{"compound": "wurtzite aluminum arsenide", "system": "+2% [0001] uniaxial strain, lateral dimensions fixed", "method": "GGA-PBEsol", "effective mass of electrons [m_e]": 0.29, "experiment": "unstrained AlAs (zincblende, F-43m): electron mass = 0.35 m_e (X minimum)"}
{"compound": "La3Y2ScO9", "space_group": "P3m1", "method": "HSE06+BSE", "RI at 589 nm (incl. excitons)": 2.185}
{"compound": "Fe1 Hf3 Ir2", "space_group": "#123", "method": "SOGGA", "remark": "doubtful", "density of electronic states g(E) within roughly 0.2 eV on either side of the Fermi level [states/eV per atom]": 0.702}
{"compound": "Ag2 Cu1 Ni1 O4", "space_group": "#10", "system": "+1% biaxial strain in (001), no Poisson relaxation", "method": "GGA-PBEsol", "remark": "doubtful", "ΔE vs. the undeformed cell [meV per atom]": 1.731, "avg. in-plane stress (+ = tension) [GPa]": 2.863}